{"formula": "bare Cu(111)", "case": "tetrakis(dimethylamido)hafnium adsorbed on a full inhibitor layer of butyl(dimethylamino)dimethylsilane (bound by SiMe2(nBu)(NMe2) → SiC8H20N* + ½ H2; 1.3 per nm²), less one molecule per cell,, 1.48 nm² cell", "xc": "optB88-vdW//r2SCAN+rVV10", "remark": "not checked against measurements", "energy of molecular adsorption, with negative values meaning bound [eV]": -1.39}
{"formula": "the reaction SiH3OC(CH3)(CHC(CH3)(O))* → SiH2OC(CH3)(CHC(CH3)(O))* + H* on Ir(111)", "xc": "harmonic transition-state theory on rev-vdW-DF2", "remark": "this method missed its lab check on barriers; a pose with a barely broken bond is lower; the barrier may be far too high, as the path may not begin at the reactant's lowest pose; it probably has a faster way to split; no saddle was found on the path; further bonds break past the saddle", "log10(k_rev/s⁻¹) at 300 °C, per site at unit coverages": -6.8}
{"formula": "bcc Nb", "case": "B_i diffusion, path: the lowest for long-range travel", "xc": "GGA-PBEsol", "remark": "an unconfirmed saddle; this method missed its lab check", "lowest eigenvalue of the saddle-point elastic dipole tensor relative to the orientation-averaged ground state (positive for lattice expansion) [eV]": -7.4, "second-largest eigenvalue of the migration dipole tensor P_sad − ⟨P_gs⟩, ground state averaged over its orientations, positive sign for dilation [eV]": 4.3, "largest principal value of the saddle-point elastic dipole tensor relative to the orientationally averaged ground-state dipole tensor (positive for lattice expansion) [eV]": 4.3}
{"formula": "scission of CH3NH2* into CH2NH2* and H* on the (011) face of PtSi terminated by Si (axes b < a < c)", "xc": "harmonic transition-state theory on rev-vdW-DF2", "remark": "this method missed its lab check on barriers; the barrier may be too low, as DFT didn't follow the whole path; a much lower path may exist", "log10 k_fwd (s⁻¹) at 200 °C": -1.4, "log10 k_fwd (s⁻¹) at 300 °C": 1.2, "log10 k_fwd (s⁻¹) at 400 °C": 3.0, "log10(k_rev/s⁻¹) at 300 °C, per site at unit coverages": 1.2, "log10 of the reaction probability per incident gas molecule at 300 °C": -3.1}
{"formula": "2-atom Cu cluster on the W(110) surface", "case": "lowest form found, unreacted with the surface", "xc": "r2SCAN+rVV10", "remark": "this method missed its lab check", "binding energy per atom relative to isolated adatoms (positive = bound) [eV]": 0.12, "ΔE for detaching one adatom to infinite separation on the surface [eV]": 0.23, "formation energy per atom with respect to bulk metal [eV]": 0.09, "binding energy per atom relative to free atoms (positive = bound) [eV]": 4.04}
{"formula": "bare (110) face of molybdenum", "case": "reaction MoOF4 → MoF4* + O* at a full inhibitor layer of butanethiol (bound by BuSH → C4H9S* + ½ H2; 5.9 per nm²), less one molecule per cell,, 1.54 nm² cell", "xc": "r2SCAN+rVV10", "remark": "not checked against measurements; the inhibitors move aside, over an unknown barrier; the top may be a constrained point on the way into the layer", "transition-state level, with the zero of energy at the separated reactants [eV]": -1.38, "change in transition-state energy on inhibition, inhibited minus uninhibited, most favourable site on each surface [eV]": 2.71}
{"formula": "one Sn atom on substrate-free monolayer 1H-WS2 with a W-centred vacancy including three of its first-shell S atoms (cut from the top face)", "case": "where it lands from above", "xc": "r2SCAN+rVV10", "remark": "this method missed its lab check", "out-of-plane position relative to the sheet center plane [Å]": 2.36}
{"formula": "amorphous SiO2 with 4.1 OH per nm²", "case": "reaction [C4H7O2]* + Mo(CO)6 → [C4H7O2]Mo(CO)5* + CO at a full inhibitor layer of butanoic acid (bound by nPrCOOH + OH* → C4H7O2* + H2O; 3.4 per nm²), 1.45 nm² cell", "xc": "r2SCAN+rVV10", "remark": "not checked against measurements; one patch of a glass that a learned potential made; the separated products may be too high; the slab has a lower form", "reaction energy from the separated reactants to the separated products [eV]": 0.35}
{"formula": "reaction Ti(CH3CH(CH2)CH3)(N(CH3)2)2Cl* + H* → Ti(N(CH3)2)2Cl* + CH3CH(CH3)CH3* on Al-terminated γ-TiAl(110)", "xc": "r2SCAN+rVV10//rev-vdW-DF2", "remark": "the same calculation in rev-vdW-DF2 missed its lab check; the slab's lower magnetic state isn't used", "E_act vs. separately adsorbed reactants [eV]": 0.97}
{"formula": "isolated neutral Al–Ga atom pair", "case": "lowest electronic state found, relative to the separate atoms", "xc": "scalar-relativistic LDA", "remark": "not checked against measurements", "pair interaction energy at an interatomic distance of 0.2 Å [eV]": 7689.0, "pair interaction energy at an interatomic distance of 0.25 Å [eV]": 4842.0, "pair interaction energy at an interatomic distance of 0.3 Å [eV]": 3164.4, "pair interaction energy at an interatomic distance of 0.35 Å [eV]": 2140.0, "pair interaction energy at an interatomic distance of 0.4 Å [eV]": 1488.9, "pair interaction energy at an interatomic distance of 0.45 Å [eV]": 1067.8}
{"formula": "gaseous AlF2Cl⁺", "case": "doublet, cation of: chlorodifluoroaluminium", "xc": "ωB97X-D3(BJ)", "ZPE [eV]": 0.168}
{"formula": "amorphous HfO2 with 6.7 OH per nm²", "case": "reaction C6H5S* + H* → PhSH at a full inhibitor layer of benzenethiol (bound by PhSH + OH* → C6H5S* + H2O; 4.2 per nm²), 1.19 nm² cell", "xc": "transition-state theory on ωB97M-V//r2SCAN+rVV10", "remark": "r2SCAN+rVV10 missed its lab check on layers' densities and losses; one patch of a glass that a learned potential made; the loss may only thin the layer", "log10 of net reaction events per site per second at 150 °C, disregarding competing reactions": 0.1, "log10 of net reaction events per site per second at 250 °C, disregarding competing reactions": 3.6, "log10 of net reaction events per site per second at 350 °C, disregarding competing reactions": 6.0, "log10 of net reaction events per site per second at 450 °C, disregarding competing reactions": 7.6}
{"formula": "cubic Sc2O3", "sg": "Ia-3, No. 206", "case": "B_i diffusion, path: the lowest for long-range travel, charge +3", "xc": "GGA-PBEsol", "remark": "not checked against measurements", "migration energy barrier [eV]": 1.98}
{"formula": "16-formula-unit anatase TiO2 cell containing 1 Ba_Ti and 1 oxygen vacancy (V_O)", "case": "lowest arrangement found, stress-free, space group P1, the ideal anatase cell's axes a ≤ b", "xc": "r2SCAN+rVV10", "remark": "this method missed its lab check; the anatase cell is partly reconstructed; functionals disagree on whether it's polar; the cell is polar, so this may be a frozen ferroelectric's response", "a-axis soft-mode frequency [cm⁻¹]": 41, "soft-mode frequency along the b axis [cm⁻¹]": 259, "soft-mode frequency along the c axis [cm⁻¹]": 333, "fraction of the a-axis ionic permittivity due to the soft mode": 0.21, "relative contribution of the soft mode to the lattice dielectric constant along b": 0.30, "soft-mode share of the c-axis lattice permittivity": 0.11}
{"formula": "initially bare Si(100), with buckled dimers (p(2×2)), after adsorbing 8.5 Cl per nm²", "case": "removal of one surface atom as SiCl4(g), 1.18 nm² cell", "xc": "r2SCAN+rVV10", "remark": "not checked against measurements; a rebuilt layer, which a real surface needn't reach; an upper bound", "E_rem, lowest value among the sites found, any ligands sourced from the surface [eV]": 2.15}
{"formula": "single W-for-Mo substitution 1.1 Å under the terminating Si plane of tetragonal MoSi2(112)", "xc": "rev-vdW-DF2", "vertical offset of W above the highest atoms of the clean substrate [Å]": -1.15, "off-centre displacement of the tungsten atom [Å]": 0.00, "closest tungsten–silicon contact distance [Å]": 2.51, "QTAIM charge of W [e]": 0.08, "largest shift in a host atom's position [Å]": 0.05}